Calculations on rhombohedral Cs4RbCuSb2 (space group R-3m, no. 166) (+1% uniaxial strain along [1-100]) with LDA yield a calculated lowest direct bandgap of 0.608 eV.